Simulation summary

- unsupported 6-cation-layer Hf0.5Zr0.5O2 (001) slab cleaved from the monoclinic P21/c phase, Hf and Zr in alternate planes, 2×1 cell, bare, doped with 1 N for O and 1 F for O per 53 Å² cell, dopants in the second cation layer at the face with the lower vacuum level before doping: r²SCAN+rVV10 (remark: not checked against measurements; the k-mesh can miss a band edge) E_vac − E_VBM at the face with the higher vacuum level before doping 8.02 eV, ionization energy of the face with the lower pre-doping vacuum level 7.14 eV, electron affinity at the face with the higher vacuum level before doping 4.10 eV, χ at the face whose vacuum level was lower before doping 3.22 eV, calculated E_gap (counting any surface states) 3.92 eV